DFT results

r2SCAN+rVV10 predicts that Sn2AsBr in Amm2 (at 0.5 GPa) has a volume per atom of 26.9 Å³/atom.
Stillinger-Weber (force field) gives ZnHgSTe in Pmm2 (-0.8% biaxial strain in the (001) plane) a strain energy per atom of 0.772 meV per atom and an average in-plane stress (σ_xx + σ_yy)/2 (tensile > 0) of -0.578 GPa.
SevenNet-l3i5 (machine-learned potential) predicts that the barium bismuth lead oxide Ba2BiPbO6 in C2/m has a formation energy of -1.77 eV atom⁻¹.
WC gives the magnesium zinc telluride MgZnTe2 in R3m (at 0.5 GPa) a calculated direct band gap of 1.323 eV.